Calculated properties

We ran rev-vdW-DF2 on r2SCAN+rVV10 geometries on the reaction Ta-O + HF → Ta-F + H-O of one molecule with one Ta-O bond in amorphous Ta2O5 network (typical-bond average, N = 2) (remark: barely checked against measurements; a learned potential made the glass; probably about 0.2 eV too low, to judge by coupled cluster on molecules; the search is unsure in glasses with a metal; many such bonds gave no path; the molecule may have easier ways to react; at some sites the attacked bond doesn't fully break; at some sites a higher saddle may lie on the way) and found that its transition-state energy relative to the gas-phase molecule and pristine glass is 1.46 eV.
We ran r²SCAN on Fd-3m Ge_(1−x)As_x with x = 1.85% (8.1×10²⁰ substitutional As atoms per cm³) (periodic dopant array, charge state q = 0, cell fixed to the undoped r2SCAN lattice, local symmetry -43m) (remark: not checked against measurements) and found that its mean As nearest-neighbour bond length is 2.504 Å, its deviation of the arsenic position from the ideal site is 0.00 Å and its ⟨dNN⟩ of the replaced atom in the pure host is 2.458 Å.
We ran PBE0-D3(BJ)//ωB97X-D3(BJ) on the gas-phase dissociative ionization e⁻ + Zr(CH2SiMe3)Cl3 → ZrCl3⁺ + CH2SiMe3 + 2 e⁻ (remark: not checked against measurements) and found that its thermochemical threshold at 0 K is 10.95 eV.
We ran transition-state theory on optB88-vdW//r2SCAN+rVV10 on the reaction Ru(tmm)(CO)3 → Ru(tmm)(CO)2* + CO (Ru(tmm)(CO)3 = tricarbonyl(trimethylenemethane)ruthenium) at a full inhibitor layer of bis(dimethylamino)dimethylsilane (bound by SiMe2(NMe2)2 + H* → SiC4H12N* + C2H7N; 2.3 per nm²), less one molecule per cell, on hydroxylated monoclinic ZrO2(-111) with 4.5 bridging OH nm⁻² (1.33 nm² slab cell, gas phase at 10 Pa) (remark: not checked against measurements; an unconfirmed saddle; with estimated vibrations) and found that its Arrhenius activation energy of the reaction from the adsorbed state at 250 °C is 1.52 eV, its log k (base 10, k in s⁻¹) for the surface reaction from the adsorbed state at 250 °C is -1.5, its log10 kr (reverse reaction, kr in s⁻¹) at 250 °C is 9.3 and its log10 of the probability of reaction per gas-surface collision at 250 °C is -8.3.
We ran harmonic transition-state theory on rev-vdW-DF2 on the reaction SiF* + H* → HF* + Si* on Ir(111) (remark: this method missed its lab check on barriers) and found that its log10(kf/s⁻¹) at 200 °C, per site at unit coverages is -10.7, its log10(kf/s⁻¹) at 300 °C, per site at unit coverages is -6.5, its log10(kf/s⁻¹) at 400 °C, per site at unit coverages is -3.6 and its lg(k_rev/s⁻¹) at 300 °C, site-normalised, unit coverages is 9.8.
When the band of the bend of SiH bonded to four Si (2 modes per cell) at the reacting site after the step PH3(g) → PH2* + H* (at an adatom and the nearest rest atom (bare Si and bare Si)) on clean Si(111)-2×2 with adatoms (1.5 nm² supercell) is calculated with GGA-PBEsol (remark: not checked against measurements; the product may have lower forms), the IR intensity per cell from the dynamic dipole normal to the surface is 0.0 km/mol.
When V_O + S near the interface of a-Al2O3 on a-InGaZnO4 (at a depth of 0.6 Å in amorphous Al2O3 from interface 1) is calculated with r²SCAN (remark: one site in one model; a lower structure may be missing; includes a wider rearrangement of the stack; not checked against measurements), the S binding energy at fixed charge state q = +2 (free-atom reference, positive = bound) is 1.12 eV.
When the gas-phase ion-pair formation e⁻ + WH4 → WH3⁺ (rearranged) + H⁻ + e⁻ is calculated with PBE0-D3(BJ)//ωB97X-D3(BJ) (remark: not checked against measurements; a ground state's spin is unsure), the thermochemical threshold at 0 K is 10.81 eV.
We ran GGA-PBEsol on an interstitial hafnium atom in beta-silicon nitride (minimum-energy geometry along the jump path) (remark: the supercell may bias an open shell's anisotropy; not checked against measurements) and found that its lowest eigenvalue of the elastic dipole tensor in charge state +2, with the Fermi level at the VBM (positive for lattice expansion) is 6.5 eV, its second-largest principal value of the elastic dipole tensor Pij at q = +2 with the Fermi level at the valence band edge (positive sign for expansion) is 7.0 eV and its elastic dipole tensor, max. principal value (q = +2, EF at VBM, > 0 for expansion) is 7.0 eV.
When the surface reaction W(OH)Cl4(ads) + H(ads) → WCl4(ads) + H2O(ads) on W(110) is calculated with r2SCAN+rVV10//rev-vdW-DF2 (remark: the same calculation in rev-vdW-DF2 missed its lab check; only an estimate, as no saddle converged), the activation energy Ea (reference: reactants adsorbed separately) is 1.52 eV.
When brookite TiO2 with 2 Al for Ti and 2 Sb for Ti in 8 formula units (minimum-energy configuration among those examined, no residual stress, sp. gr. P-1) is calculated with r2SCAN+rVV10 (remark: not checked against measurements; the brookite cell's phonons weren't tested), the smallest unit cell dimension is 5.151 Å, the second-longest lattice constant is 5.433 Å, the largest of the lattice constants a, b and c is 9.097 Å, the formula-unit volume is 31.83 Å³ and the Δr_max from ideal atomic positions is 0.12 Å.
We ran HSE06 on r2SCAN geometries on an O atom (bonded to 1 In and 2 Ga; 3.22 Å from the defect) at an O vacancy (charge +2; the missing O was bonded to 2 In and 1 Ga; nearest metals In at 2.2 Å, In at 2.4 Å, Ga at 2.8 Å, Ga at 3.1 Å and Ga at 3.4 Å) in amorphous ternary oxide containing indium and gallium in a mole ratio of 1 to 1 (remark: such values missed their lab check; a learned potential made the glass; includes a lasting rearrangement of the glass) and found that its ¹⁷O C_Q is 4.74 MHz.
When the cleavage of the Si-N bond in Si(OH)3-NHSiH3 (Si3N4 cluster model) by aqueous F⁻ in the presence of NH4⁺ (reactants plus 3 explicit H2O, preformed etchant complex conc. 1 M, associative mechanism) is calculated with ωB97M-V/SMD//B3LYP-D4 (remark: this method missed its lab check), the Gibbs free energy of association of the separated reactants into the reactant complex at 25 °C is 7.0 kJ mol⁻¹, the Gibbs energy of activation Δ‡G for TS1 measured from the isolated reactants (formation of the Si-F bond, 25 °C) is 34.9 kJ mol⁻¹, the G(first intermediate, adduct) − G(separated reactants) at 25 °C is 24.6 kJ mol⁻¹, the Gibbs free energy of the second transition state (H transfer) relative to the separated reactants at 25 °C is 38.5 kJ mol⁻¹, the Gibbs energy ΔG of the 2nd intermediate (addition complex) relative to the infinitely separated reactants at 25 °C is 15.4 kJ mol⁻¹ and the Gibbs free energy of the product complex relative to the separated reactants at 25 °C is -4.4 kJ mol⁻¹.
We ran r2SCAN + SOC + Boltzmann transport with a constant relaxation time on SrPd2Si2 [I4/mmm] (DFT-r2SCAN optimised crystal structure) (remark: the same calculation in r2SCAN missed its lab check on Hall coefficients for a constant mean free path; a component's sign depends on the scattering that is assumed) and found that its low-field Hall coefficient R0 for H ∥ a at T = 295 K is 1.14 ×10⁻¹⁰ m³/C, its weak-field ordinary Hall constant at 295 K for a c-axis field (positive if hole-like) is -0.571 ×10⁻¹⁰ m³/C and its ordinary ⟨RH⟩ (295 K, B → 0, orientation average) is 0.569 ×10⁻¹⁰ m³/C.
We ran r2SCAN+rVV10 on the reaction Mo(CO)6 → Mo(CO)5* + CO at a full inhibitor layer of acetic acid (bound by AcOH + OH* → C2H3O2* + H2O; 3.4 per nm²) on a-SiO2 with a surface OH coverage of 4.1 per nm² (1.45 nm² surface unit cell) (remark: one patch of a glass that a learned potential made; the slab has a lower form) and found that its q_Bader of the reacting O atom at the transition state is -1.67 e, its q_Bader of the reacting Mo atom at the transition state is 1.42 e and its q_Bader of the reacting C atom at the transition state is 1.19 e.
When an O vacancy that has trapped two H in amorphous In–Ga–Zn oxide of composition In:Ga:Zn = 3:1:1 (EF = EC, with ½O2 and ½H2 as reference states) is calculated with r²SCAN (remark: a learned potential made the glass; not checked against measurements), the SD of E_form over sites (charge state +2) is 0.60 eV and the SD of E_form over sites (charge state 0) is 0.60 eV.
When gaseous NF3 (name: nitrogen trifluoride) is calculated with ωB97M-V//ωB97X-D3(BJ) (remark: not checked against measurements; spin-contaminated), the anion VDE (highly stretched anion) is 3.44 eV.
When a suspended (001)-oriented film, 0.21 nm in thickness, of titanium disilicide (TiSi2) [Fddd] (1-atomic-layer slab, shortest axis a, longest axis c) is calculated with r²SCAN (remark: magnetic here, unlike the bulk, perhaps spuriously), the N(EF) is 0.453 states/(eV atom).
When the etch step *La + *OH + HBr(g) → *La-Br + H2O(g) (HBr turning OH into H2O) on hydroxylated hexagonal La2O3(0001), with 10.0 OH per nm² (1.20 nm² cell) is calculated with RPBE//r2SCAN+rVV10 (remark: not checked against measurements; a better way to the gas may need less; a higher saddle may lie on the way; a lower path may exist; the saddle covers only a later part of the step; the saddle may be that of another motion; the surface has many forms, and lower ones may exist; the surface is metastable, as it has a lower form), the overall energy barrier, desorption included (largest energy rise from any state to any later state) is 0.50 eV.
We ran RPBE-D3//r2SCAN+rVV10 on AlMe2Cl adsorbed on 4H-SiC(0001), with one H on each top Si atom (non-dissociative adsorption, θ = 1.02 nm⁻²) (remark: not checked against measurements) and found that its adsorption energy referenced to half a gas-phase [AlMe2Cl]2 molecule is 0.18 eV.
We ran rev-vdW-DF2 on the surface reaction Rh(C2H4)2_ads → Rh(C2H4)_ads + C2H4_ads over Rh(111) and found that its d(Rh–C) at the transition state for the bond being cleaved is 2.60 Å, its magnitude of the TS imaginary frequency with the slab atoms held fixed is 45 cm⁻¹, its net atomic Bader charges summed over the adsorbate in the transition state is -0.06 e and its zero-point vibrational energy correction to the forward reaction barrier is -0.03 eV.
When COH adsorbed on the Al/Co termination of CoAl(110) is calculated with rev-vdW-DF2, the Bader net charge Q_ads is -0.65 e, the Δφ on adsorption at 0.91 nm² per adsorbate is -0.32 eV and the highest harmonic vibrational frequency of the adsorbate is 3518 cm⁻¹.
When perovskite SrTiO3 with 1 Y_Ti and 1 Nb_Ti substitutions in 8 formula units (lowest-energy config. found, stress = 0, SG P1, pseudocubic a ≤ b ≤ c) is calculated with PBEsol on r2SCAN+rVV10 geometries (remark: not checked against measurements), the mean Born dynamical charge of niobium in the a direction is 6.34 e, the avg. Nb Born effective charge (BEC, bb component) is 7.31 e, the average dynamical effective charge of niobium in the c direction is 7.26 e, the mean Born dynamical charge of yttrium in the a direction is 4.68 e, the avg. Y Born effective charge (BEC, bb component) is 4.83 e and the average dynamical effective charge of yttrium in the c direction is 4.84 e.
When the H–Ba pair (neutral atoms, isolated) (sign convention: + for a positive Ba end, state: lowest found) is calculated with scalar-relativistic r2SCAN, the dipole moment function μ(R) at R = 0.25 Å is 0.56 D, the dipole moment function μ(R) at R = 0.3 Å is 0.68 D, the dipole moment function μ(R) at R = 0.35 Å is 1.15 D, the dipole moment function μ(R) at R = 0.4 Å is 0.06 D, the dipole moment function μ(R) at R = 0.45 Å is 0.90 D and the dipole moment function μ(R) at R = 0.5 Å is 0.58 D.
When interstitial Ni in a-SiCN:H with 39 at.% H (net charge -1, Fermi energy at midgap, cell average over ground-state sites) is calculated with r²SCAN (remark: not checked against measurements; the glass is a bond-switching model), the solution energy with respect to elemental bulk Ni is 2.05 eV and the solution energy relative to a free nickel atom is -2.54 eV.
We ran TASK on r2SCAN geometries on Bi-doped SiGe (F-43m, 2.2×10²⁰ cm⁻³, 0.926% of Ge sites substituted) (chemically ordered alloy, periodic neutral impurities, r2SCAN lattice of the undoped host, spin-orbit coupling neglected) (remark: the same calculation in HSE06 missed its lab check) and found that its theoretical carrier-induced bandgap shift at matched electron density (undoped host, uniform neutralising background) is -0.008 eV, its optical effective mass m*_opt of the dopant-free host with as many extra electrons and a uniform neutralizing background is 0.306 m₀ and its bare plasma energy of the jellium-doped host at the same electron density is 0.989 eV.
When substitutional N at the Mo site 2.4 Å below the Si-terminated (10-11) surface of hexagonal MoSi2 (relaxed N position: off-site) is calculated with r2SCAN+rVV10 on rescaled rev-vdW-DF2 geometries (remark: the same calculation in rev-vdW-DF2 missed its lab check on pure metals; metastable, as the impurity lies lower away from the site), the substitution energy of N for Mo (N referenced to gas-phase NH3 minus 3/2 H2, Mo to solid Mo) is 3.39 eV and the segregation energy ΔE_seg referenced to a like site 4.6 Å beneath the surface (negative values favour this site) is -1.33 eV.
When an O atom (neighbours Ga at 1.86 Å (which has 4 O), Zn at 2.06 Å (5 O), Zn at 2.07 Å (4 O), Zn at 2.08 Å (4 O); 2.87 Å from the defect) at an O vacancy (charge +1; the missing O was bonded to 3 Zn; nearest metals Zn at 1.9 Å, Zn at 1.9 Å, Zn at 2.5 Å, Zn at 3.0 Å and Zn at 3.0 Å) in amorphous In-Ga-Zn oxide (In:Ga:Zn = 1:1:4) is calculated with r²SCAN (remark: a learned potential made the glass; it may ionize in a larger cell; this form is never the stable one in HSE06), the s-orbital spin population in the atom's PAW sphere is 0.005 electrons and the α minus β p-electron population in the atom's PAW sphere is 0.032 electrons.
When the gas-phase ion-pair formation e⁻ + Ta(NtBu)F2 → Ta(NtBu)F⁺ + F⁻ + e⁻ is calculated with B2GP-PLYP-D3(BJ)//ωB97X-D3(BJ) (remark: not checked against measurements), the thermochemical threshold at 0 K is 10.22 eV.
We ran ωB97M-V/SMD//B3LYP-D4 with 12 explicit outer waters plus a DLPNO-CCSD(T) correction found without them on the aqueous equilibrium [Au(H2O)2]⁺ + SO4²⁻ ⇌ [Au(SO4)(H2O)]⁻ + H2O (ligand, in any protonation state: sulfate) (remark: the same calculation in ωB97M-V/SMD missed its lab check; the method's mean absolute error on like measurements is 2.3 log units) and found that its base-10 logarithm of the binding constant K at 25 °C is 6.4.
When zirconium monochloride (ZrCl) [R-3m] (DFT-r2SCAN optimised crystal structure) is calculated with LAK (remark: without dispersion, so weakly bound layers or chains may lie too far apart; the lattice has imaginary phonons at 295 K in one or more functionals), the G/A (ballistic) across (0001) is 0.00721 ×10¹⁵ S/m², the G/A (ballistic) across (10-10) is 0.0738 ×10¹⁵ S/m², the G/A (ballistic) across (11-20) is 0.0739 ×10¹⁵ S/m² and the G/A (ballistic) across (10-11) is 0.0734 ×10¹⁵ S/m².
When polar orthorhombic (Pca21) ZrO2 with Si on 6.25% of the cation sites (clamped to the polar phase's (001) plane at 0% biaxial strain, in its own lowest orientation, one quasi-random Zr30Si2O64 cell) is calculated with r²SCAN (remark: not checked against measurements), the pseudocubic lattice parameter, shortest axis is 5.060 Å, the middle pseudocubic lattice parameter is 5.065 Å and the long-axis lattice parameter of the pseudocubic cell is 5.328 Å.